{"compound": "Mo", "space_group": "Im-3m", "system": "substitutional Ti-Cl pair (both on Mo sites), separated by 2.60 Å, their lattice sites by 3.15 Å, 4 host atoms adjacent to both, 108-site supercell", "method": "RPBE on rescaled r²SCAN geometries", "remark": "the same calculation in r2SCAN missed its lab check on indium's pairs in Cu and Ag", "binding energy (positive if they attract) [eV]": 0.176}
{"compound": "C on Si's site near the interface of Al2O3 on 4H-SiC(0001)", "system": "0.6 Å into the 4H-SiC from interface 2, the C face, (000-1), of 4H-SiC against Al2O3, at a site bonded to 4 C", "method": "TASK", "remark": "one site in one model; includes a wider rearrangement of the stack; not converged with the cell's size; the same calculation in HSE06 missed its lab check", "effective correlation energy U (charge -1) [eV]": 2.16}
{"compound": "gas-phase ion-pair formation e⁻ + Pt(OH)(dmap) → Pt(OH)⁻ + dmap⁺ (rearranged) + e⁻", "system": "dmap: 1-dimethylamino-2-propoxo", "method": "PBE0-D3(BJ)//ωB97X-D3(BJ)", "remark": "not checked against measurements", "thermochemical threshold energy at 0 K [eV]": 6.67}
{"compound": "reaction TiCpCl3* → TiCpCl2* + Cl* on Si-terminated C54-TiSi2(111) precovered with 17.6 Ti per nm²", "system": "slab cell with a surface area of 1.36 nm²", "method": "rev-vdW-DF2", "remark": "this method missed its lab check on clean surfaces' barriers", "energy of the transition state relative to the gas-phase reactant [eV]": -4.48}
{"compound": "Ti₃SiC₂", "space_group": "P6₃/mmc", "system": "Li diffusing by the vacancy mechanism, substitutional on the Si site, paired with V_Si", "method": "optB86b-vdW on r²SCAN geometries", "remark": "the same calculation in r2SCAN missed its lab check; diffusion in real samples may be far faster", "activation energy of diffusion with equilibrium vacancies (against bulk Si) [eV]": 3.19}
{"compound": "hexagonal La₂O₃", "space_group": "P-3m1", "system": "La-site Mn, charge -1, spin 5/2, about C3v symmetry, nucleus: La with 7 O at 2.39 to 2.73 Å, 5.83 Å from the atom with the most spin, mean of 3 alike", "method": "HSE06", "remark": "hardly checked against measurements for such a metal; the isotropic part lacks core polarization", "principal ¹³⁹La hyperfine value (smallest in size) [MHz]": 0.23, "principal ¹³⁹La hyperfine value (middle in size) [MHz]": 0.25, "principal ¹³⁹La hyperfine value (largest in size) [MHz]": 0.57}
{"compound": "uncovered GaN (10-10) crystal face", "system": "etch step (*N)2(*NH)GaBr → the surface without it + GaBr(g) (GaBr leaving; once the site has reacted with 1 HBr), A_cell = 0.99 nm²", "method": "rev-vdW-DF2//r²SCAN+rVV10", "remark": "not checked against measurements; a higher saddle may lie on the way; a spin crossing wasn't calculated; it's only for a move to another site; the saddle covers only part of the step; the saddle may be that of another motion", "activation barrier [eV]": 3.26, "reverse barrier (from the adsorbed products) [eV]": 0.10, "overall barrier (largest rise from any state to a later one, desorption included) [eV]": 5.95}
{"compound": "monoclinic HfO₂", "space_group": "P2₁/c", "system": "defect pair of a vacant O site and Hf-site W, charge -2, spin 1, on the O site with 3 Hf at a mean 2.08 Å, about C1 symmetry, nucleus: Hf with 6 O at 2.07 to 2.40 Å and 1 W at 2.77 Å, 2.77 Å from the atom with the most spin", "method": "HSE06", "remark": "hardly checked against measurements for such a metal; the ground state is unsure; the isotropic part lacks core polarization", "principal ¹⁷⁷Hf hyperfine value (smallest in size) [MHz]": -7.90, "principal ¹⁷⁷Hf hyperfine value (middle in size) [MHz]": -12.9, "principal ¹⁷⁷Hf hyperfine value (largest in size) [MHz]": -16.7}
{"compound": "zinc-blende ZnTe", "system": "Zn-site Sb, charge +1, defect conc. 1E20 cm-3, w/o free-carrier scattering", "method": "HSE06 (partly with r²SCAN force constants) + T-matrix and Boltzmann transport", "remark": "the same calculation in r2SCAN missed its lab check on dopants that give free carriers; the defect's scattering is probably a little low; from a small supercell, whose images affect the defect strongly", "mean phonon-defect scattering rate (0.5 THz) [ns⁻¹]": 1.9, "mean phonon-defect scattering rate (1 THz) [ns⁻¹]": 210, "mean phonon-defect scattering rate (1.5 THz) [ns⁻¹]": 65, "mean phonon-defect scattering rate (2 THz) [ns⁻¹]": 39}
{"compound": "splitting of surface-bound CH₃CH₂I into surface-bound CH₂CH₂I and one H adatom on Ru(0001) with C6H5C2H5 preadsorbed at an areal density of 1.3 nm⁻²", "system": "1.59 nm² cell, PhEt: ethylbenzene", "method": "harmonic transition-state theory on r²SCAN+rVV10//rev-vdW-DF2", "remark": "the same calculation in rev-vdW-DF2 missed its lab check on clean surfaces' barriers; any barrier to entering the layer is left out; may be too fast, as any rise to the separated fragments isn't counted; a reactant or product has no intact minimum; further bonds break past the saddle", "log10 of the reaction probability per collision from the gas (300 °C, if the layer doesn't block it)": 0.0}
{"compound": "aqueous binding of C₆H₄O₂²⁻ to [Ge(H₂O)₄]²⁺ yielding [Ge(C₆H₄O₂)(H₂O)] + 3 H₂O", "system": "ligand, in any protonation state: catecholate", "method": "LC-ωPBE-D3(BJ)/SMD//B3LYP-D4 with no outer waters", "remark": "the same calculation in ωB97M-V/SMD missed its lab check; the method's mean absolute error on like measurements is 10.4 log units", "log10 of the binding constant at 25 °C": 54.8}
{"compound": "phosphosilicate glass with one P to eight Si (modelled as Si32P4O74)", "system": "reaction P-O + H2S → P-SH + H-O of one molecule with one P-O bond, at one 1.55 Å bond picked as typical, with the attacked P bonded to 4 O, and the leaving O to 1 P and 1 Si at an angle of 152° to the bond, before the molecule comes", "method": "r²SCAN+rVV10", "remark": "the glass is a bond-switching model", "Bader charge of the attacked P [e]": 3.78, "Bader charge of the leaving O [e]": -1.61}